Computed values

According to HSE06, ordered In$_{0.2}$Ga$_{0.8}$N [I$\bar{4}$, No. 82] has a volume per atom of 12.1 Å³ per atom. At the r2SCAN+rVV10 level, Ge2AsTe [R-3m] shows a volume per atom of 22.2 Å³ per atom.